{"formula": "the aqueous cleavage of the Si-O bond of Si(OH)2F-OSiH3 (a cluster model of SiO2) by H2SO4", "case": "3 further explicit waters, etchant at 1 mol/L, its parts already together, associative path", "xc": "ωB97M-V/C-PCM//B3LYP-D4", "remark": "this method missed its lab check", "Gibbs energy barrier at 25 °C (largest rise from the reactants or any minimum reached first) [kJ/mol]": 76.1, "log10 of the Eyring rate per bond in s⁻¹ (25 °C, 1 mol/L of preassociated etchant)": -0.5}
{"formula": "4H-SiC (P63mc) with Sb on 6.25% of the C sites (3.0×10²¹ cm⁻³)", "case": "periodic array of neutral dopants, site beside 4 Si (hexagonal), at the undoped r2SCAN lattice, site symmetry 3m, no spin-orbit coupling", "xc": "HSE06 on r2SCAN geometries", "remark": "not checked against measurements; another form is close in energy, and other methods may prefer it; the valence band edge is ill-defined", "mean energy of the majority-spin Sb p level in the valence band (above the valence band edge) [eV]": -0.010, "bottom of the majority-spin Sb p level in the valence band (above the valence band edge) [eV]": -0.270, "top of the majority-spin Sb p level in the valence band (above the valence band edge) [eV]": 0.050, "filling of the majority-spin Sb p level in the valence band [%]": 100, "share on Sb of the majority-spin Sb p level in the valence band [%]": 40}
{"formula": "rebonded SB steps on clean Si(001)-(2×1)", "case": "reaction Si3H8(g) → SiH(SiH3)2* + H* (dissociative adsorption) at the two atoms of the upper terrace's last dimer (bare Si and bare Si), slab model with a 4.73 nm² lateral cell", "xc": "r2SCAN+rVV10", "remark": "not checked against measurements; the steps were kept buckled, though a level form with spins is lower in some methods", "adsorption energy before reaction (negative if bound) [eV]": -0.87, "reaction energy (from the separated reactants to the product) [eV]": -2.47}
{"formula": "reaction Ni(cyclo[CCHCHCHCH])(Cp)* → Ni(Cp)* + cyclo[CCHCHCHCH]* on Ni/Si-terminated NiSi(111)", "xc": "harmonic transition-state theory on optB88-vdW//rev-vdW-DF2", "remark": "the same calculation in rev-vdW-DF2 missed its lab check on barriers; the saddle has no imaginary mode on a rigid slab", "log10 of the forward rate constant in s⁻¹ (200 °C)": 12.3, "log10 of the forward rate constant in s⁻¹ (300 °C)": 12.4, "log10 of the forward rate constant in s⁻¹ (400 °C)": 12.4, "log10 of the backward rate constant in s⁻¹ (300 °C, per site at unit coverages)": 8.8}
{"formula": "HF adsorbed on a free monolayer of MoSe2", "case": "coverage 0.66 per nm², intact", "xc": "r2SCAN+rVV10", "remark": "not checked against measurements", "adsorption energy (negative if bound) [eV]": -0.16}
{"formula": "bare Ru(0001) surface", "case": "reaction Hf(NMe2)4 → Hf(NMe2)3* + NMe2* (Hf(NMe2)4 = tetrakis(dimethylamido)hafnium) at a full inhibitor layer of CF3COOH (bound by CF3COOH → C2O2F3* + ½ H2; 6.3 per nm²), supercell area 1.57 nm², p_gas = 10 Pa", "xc": "transition-state theory on r2SCAN+rVV10", "remark": "not checked against measurements; from a constrained structure, not a true saddle; the adsorbed precursor is ionized, so this holds only at about one per cell; the inhibitors move aside, over an unknown barrier; with estimated vibrations", "log10 of the prefactor of the reaction from the adsorbed state in s⁻¹ (250 °C)": 8.6, "log10 of the rate constant of the reaction from the adsorbed state in s⁻¹ (250 °C)": -46.6}
{"formula": "low-cristobalite SiO₂ (101) facet terminated by single silanols at 4.9/nm²", "case": "C atom (in CH4InO; bonded to 3 H and In) of the adsorbed product of the step O-InMe2* + H2O → O-InMe(OH)* + CH4 (earlier: InMe3 binds at O-H and loses Me as CH4), 0.61 nm⁻² coverage", "xc": "HSE06 ΔSCF on r2SCAN+rVV10 geometries", "remark": "not checked against measurements; the product may have lower forms", "core-level C 1s binding-energy shift (relative to C bonded to 3 H and In in gaseous InMe3) [eV]": 0.84}
{"formula": "CHOH on CO/Rh(111) at a precoverage of 6.0 CO/nm²", "case": "slab area 1.01 × 10⁻¹⁴ cm² per cell", "xc": "optB88-vdW//rev-vdW-DF2", "remark": "the same calculation in rev-vdW-DF2 missed its lab check on clean surfaces", "formation energy (against CH4(g), H2O(g) and H2(g)) [eV]": 1.01, "change in adsorption energy from the clean surface (positive if weaker) [eV]": -0.20}
{"formula": "hydroxylated wurtzite ZnO(0001), with 5.6 bridging OH per nm²", "case": "surface Zn atom (bonded to 3 O, and to Cl of the adsorbate; 1.3 Å below the adsorbate-free surface's top heavy atom) beside reacted SiCl4 (split into Cl3Si (on O) and Cl (on Zn)), coverage 0.92 per nm²", "xc": "r2SCAN+rVV10", "remark": "the slab has an unscreened polarization field; other products may be lower", "shortest bond length Zn-O [Å]": 1.96, "longest bond length Zn-O [Å]": 1.98, "bond length Zn-Cl (to the adsorbate) [Å]": 2.27}
{"formula": "amorphous Al2O3 with 7.2 OH per nm²", "case": "reaction MoCl5 → MoCl4* + Cl* at a full inhibitor layer of benzenethiol (bound by PhSH + OH* → C6H5S* + H2O; 2.7 per nm²), less one molecule per cell,, 1.11 nm² cell, gas at 10 Pa", "xc": "transition-state theory on rev-vdW-DF2//r2SCAN+rVV10", "remark": "not checked against measurements; one patch of a glass that a learned potential made; the slab has a lower form; with estimated vibrations", "log10 of the rate constant of the reaction from the adsorbed state in s⁻¹ (400 °C)": 6.2}
{"formula": "amorphous ternary oxide containing indium and zinc in a mole ratio of 1 to 3", "case": "O atom (of a hydroxyl; neighbours Zn at 1.94 Å (which has 4 O), Zn at 2.07 Å (4 O), In at 2.38 Å (6 O); H at 0.973 Å; 0.97 Å from the defect) at interstitial H (charge -1; as a hydroxyl; nearest metals In at 2.4 Å, Zn at 2.5 Å, Zn at 2.6 Å, Zn at 2.8 Å and Zn at 2.9 Å)", "xc": "r2SCAN meta-GGA", "remark": "such values missed their lab check; a learned potential made the glass; it may ionize in a larger cell; metals trap two of the electrons, and in HSE06 such forms are almost never as stable as charge +1; includes a lasting rearrangement of the glass", "quadrupole coupling C_Q of ¹⁷O [MHz]": -5.99, "field-gradient asymmetry η": 0.44}
{"formula": "gas-phase reaction Ge(OtBu)4 + H2O → Ge(OH)(OtBu)3 + tBuOH", "xc": "ωB97M-V//PBE0-D3(BJ)", "remark": "not checked against measurements", "reaction enthalpy at 298 K [kJ/mol]": 10.7, "Gibbs energy of reaction at 298 K and 1 bar [kJ/mol]": -6, "Gibbs energy of reaction at 500 K and 1 bar [kJ/mol]": -20, "Gibbs energy of reaction at 700 K and 1 bar [kJ/mol]": -34}
{"formula": "bare rutile-phase SnO₂ (110) substrate", "case": "surface O atom (bonded to 2 Sn; level with the surface's top heavy atom; one of 6 alike)", "xc": "r2SCAN ΔSCF on r2SCAN+rVV10 geometries", "remark": "its lab check passed, but had no case like this", "core-level O 1s binding energy (from the vacuum level, calibrated to one measured line) [eV]": 535.38, "core-level O 1s binding-energy shift (relative to the substrate's own line) [eV]": -1.56, "initial-state part of the O 1s shift (relative to the substrate's own line) [eV]": -1.55, "final-state (screening) part of the O 1s shift (relative to the substrate's own line) [eV]": -0.01}
{"formula": "β-gallium(III) oxide", "sg": "C2/m", "case": "Hᵢ-Mg_Ga pair, charge +1, spin 1/2, on the Ga site with 6 O at a mean 2.00 Å, about C1 symmetry, nucleus: Mg with 6 O at 1.97 to 2.18 Å, part of the defect, 2.13 Å from the atom with the most spin", "xc": "r2SCAN on HSE06 geometries", "remark": "the isotropic part lacks core polarization", "isotropic ²⁵Mg hyperfine coupling a [MHz]": 2.16, "axial ²⁵Mg hyperfine coupling b (A∥ = a + 2b) [MHz]": -0.20}
{"formula": "gas-phase dissociative electron attachment e⁻ + dmap → (CH3)2NCH2CHCH3 + O⁻", "case": "parent molecule: 1-dimethylamino-2-propoxyl radical", "xc": "r2SCAN-D4//ωB97X-D3(BJ)", "remark": "not checked against measurements", "thermochemical threshold energy at 0 K [eV]": 2.73}
{"formula": "gas-phase reaction Se(OEt)2 + H2O → Se(OH)(OEt) + EtOH", "xc": "transition-state theory on r2SCAN-D4//PBE0-D3(BJ)", "remark": "not checked against measurements; the barrier from the reactants' complex may be much higher", "log10 of the rate per molecule in s⁻¹ under 100 Pa of the co-reactant (200 °C)": -9.1, "log10 of the rate per molecule in s⁻¹ under 100 Pa of the co-reactant (300 °C)": -7.1, "log10 of the rate per molecule in s⁻¹ under 100 Pa of the co-reactant (400 °C)": -5.7}
{"formula": "Cu with native oxide, represented by Cu₂O(100) bearing 5.6 bridging OH/nm², compared to a-SiO₂ bearing 4.1 OH/nm²", "case": "initial uptake of MoCl5 after the inhibitor ethanol (100 Pa; a layer with a one-molecule gap in each cell wherever it stays), p_precursor = 10 Pa", "xc": "transition-state theory on HSE06-D3(BJ)//r2SCAN+rVV10 (no better than guessing on published processes)", "remark": "r2SCAN+rVV10 missed its lab check on sticking probabilities; first steps on ideal surfaces, not a film's selectivity; one patch of a glass that a learned potential made; the slab has a lower form; this approach missed its lab check on selectivity; uptake on oxidised Cu is rough", "log10 of the uptake rate on oxidised Cu over that on SiO2 (250 °C)": 0.3, "log10 of the uptake rate on oxidised Cu over that on SiO2 (400 °C)": 1.0, "log10 of the uptake rate on oxidised Cu over that on SiO2 (550 °C)": 1.4}
{"formula": "amorphous InGaZnO4 (cooled at 270 K/ps)", "case": "O atom (neighbours Ga at 1.89 Å (which has 3 O), Zn at 2.03 Å (4 O), Ga at 2.10 Å (5 O), In at 2.28 Å (6 O); 2.68 Å from the defect) at an O vacancy (charge +1; the missing O was bonded to 1 In, 1 Ga and 2 Zn; nearest metals Ga at 1.7 Å, In at 2.4 Å, Zn at 2.4 Å, Zn at 2.9 Å and Zn at 3.4 Å)", "xc": "HSE06 on r2SCAN geometries", "remark": "a learned potential made the glass; the structure isn't a minimum in HSE06; this form is never the stable one in HSE06", "net s spin on the atom (in its PAW sphere) [electrons]": 0.005, "net p spin on the atom (in its PAW sphere) [electrons]": 0.045}
{"formula": "isolated As⁰–Ru⁰ atom pair", "case": "lowest state found, referenced to the free atoms", "xc": "scalar-relativistic Hartree-Fock", "remark": "not checked against measurements", "interaction energy (0.3 Å apart) [eV]": 9092.4, "interaction energy (0.35 Å apart) [eV]": 6067.1, "interaction energy (0.4 Å apart) [eV]": 4227.5, "interaction energy (0.45 Å apart) [eV]": 3069.0, "interaction energy (0.5 Å apart) [eV]": 2201.2, "interaction energy (0.6 Å apart) [eV]": 1165.0}
{"formula": "monoclinic hafnia", "sg": "P2₁/c", "case": "Oᵢ-Ti_Hf pair, charge state +2", "xc": "r2SCAN meta-GGA", "remark": "such values missed their lab check", "initial-state O 1s binding-energy shift from the perfect crystal (one atom 2.9 Å from the defect's centre) [eV]": 0.85, "initial-state O 1s binding-energy shift from the perfect crystal (mean over 2 atoms 3.1 Å from the defect's centre) [eV]": 0.40, "initial-state O 1s binding-energy shift from the perfect crystal (one atom 3.4 Å from the defect's centre) [eV]": 0.50, "initial-state O 1s binding-energy shift from the perfect crystal (one atom 3.7 Å from the defect's centre) [eV]": 0.34}
{"formula": "tetragonal NbAs (niobium arsenide)", "sg": "I4₁md", "case": "freestanding 0.59 nm (001) film, asymmetric slab of 4 atomic layers, ordered H adlayer (8.3 atoms/nm²) on the Nb-terminated top surface", "xc": "PBEsol + non-self-consistent spin-orbit coupling on rescaled r2SCAN geometries", "remark": "functionals differ widely on its moments", "density of states at the Fermi level (per atom of the conductor) [states/(eV atom)]": 0.908}
{"formula": "the gas-phase dissociative electron attachment e⁻ + NtBu → tBu⁻ + N", "case": "parent molecule: tert-butylnitrene", "xc": "ωB97M-V//ωB97X-D3(BJ)", "remark": "not checked against measurements", "thermochemical threshold energy at 0 K [eV]": 3.25}
{"formula": "amorphous ternary oxide containing indium and zinc in a mole ratio of 1 to 1", "case": "In atom (bonded to 5 O and 1 H; to 6 O without the defect; 2.33 Å from the defect) at an O vacancy holding two H (charge +2; as one H on metal and a hydroxyl; the missing O was bonded to 4 In; nearest metals In at 1.9 Å, In at 2.2 Å, In at 2.3 Å, In at 2.3 Å and Zn at 3.5 Å)", "xc": "r2SCAN meta-GGA", "remark": "such values missed their lab check, which had only other elements; a learned potential made the glass; the sign means little, as η is near 1", "quadrupole coupling C_Q of ¹¹⁵In [MHz]": 133, "field-gradient asymmetry η": 0.96}
{"formula": "SiGe oxide etching by HF₂⁻(aq) (cluster Si(OH)₃-OGe(OH)₃, Si-O bond broken)", "case": "explicit solvation by 3 further H2O, 1 mol dm⁻³ etchant, by an associative mechanism", "xc": "ωB97M-V/SMD//B3LYP-D4", "remark": "this method missed its lab check", "electronic energy of the product complex relative to the separated reactants [kJ/mol]": -86.4}